Computed values

r²SCAN run on K₂Ag₂GeSe₄ (Fddd), (010) face, film thickness 10.2 Å finished: ionization potential = 5.30 eV
r2SCAN+D3(BJ)-ATM run on ZrPtSSe₃ (Pm), atomically thin sheet, 1-layer slab (remark: doubtful) finished: ionization potential = 5.71 eV
GGA-PBEsol run on ordered Cd₀.₈Hg₀.₂Se (I4̄m2), (100) face, film thickness 6.5 Å finished: ionization potential = 5.51 eV
r2SCAN+D3(BJ) run on Cu₂Ge₃O₈ (C2/m), (100) face, film thickness 4.8 Å (remark: not the ground state) finished: ionization potential = 6.32 eV
HSE run on anti-K2NiF4-type K₄OBr₂, (100) face, film thickness 7.7 Å finished: ionization potential = 3.38 eV
LDA run on LaSe₂ (P2₁/c), (001) face, film thickness 12.6 Å finished: ionization potential = 4.89 eV
r²SCAN run on Mg₃V₂O₈ (R3̄m), (0001) face, film thickness 4.6 Å finished: ionization potential = 4.07 eV
r²SCAN run on InAlAsSb (R3m), (112̄0) face, film thickness 10.8 Å finished: ionization potential = 5.02 eV
HSE12 run on Mg2SeTe (R3m), (11-20) surface, 19.7 Å film finished: ionization potential = 6.38 eV
HSE12s run on Ga2SSe2 (Cm), (010) surface, 7.5 Å film finished: ionization potential = 6.77 eV
HSE run on MgZn₄Se₄Te (Imm2), (010) face, film thickness 4.1 Å finished: ionization potential = 6.01 eV
r²SCAN run on ZnPbF₆ (R3̄), (101̄0) face, film thickness 7.6 Å finished: ionization potential = 8.82 eV
TASK run on Y₂Sc₂AlN₅ (C2/m), (100) face, film thickness 14.1 Å finished: ionization potential = 1.84 eV
GGA-PBEsol run on In₅N₂PAs₂ (Imm2), (100) face, film thickness 5.9 Å finished: ionization potential = 4.92 eV
HSE run on Na₄AgCl₅ (R3̄m), (112̄0) face, film thickness 7.9 Å finished: ionization potential = 6.41 eV
LDA run on SrBiO₂Br (P2₁/m), (010) face, film thickness 4.2 Å finished: ionization potential = 6.34 eV
PBEsol+D3(BJ) run on InGaPSb (P3m1), (11-20) surface, 6.3 Å film finished: ionization potential = 4.96 eV
optB88-vdW run on SrO₃ (Aea2), (100) face, film thickness 11.7 Å finished: ionization potential = 4.31 eV
HSE run on CrSbSe (P213), (001) surface, 12.6 Å film finished: ionization potential = 5.17 eV
TPSS run on rock-salt AgCl, (001) face, film thickness 13.6 Å finished: ionization potential = 5.37 eV [expt.: AgCl (Fm-3m): ionisation energy = 7.55 eV (UPS)]
HSE03 run on InGaAl3P5 (R3m), (11-20) surface, 3.9 Å film finished: ionization potential = 6.22 eV
HSE12 run on MgTe (R3̄m), atomically thin sheet, 2 layers thick finished: ionization potential = 6.46 eV
rVV10 run on GaCl (C2/m), sheet, 4 layers finished: ionization potential = 4.98 eV
HSE run on CdSn2O2Br2 (C2/m), sheet, 1 layer finished: ionization potential = 6.40 eV